WC gives monoclinic Cd₂ZnSeSTe (C2) (remark: doubtful: it includes the strain energy of another functional's geometry) a mixing enthalpy with respect to Imm2 Cd₂ZnS₂Te and Imm2 Cd₂ZnSe₂Te of 0.121 meV per atom.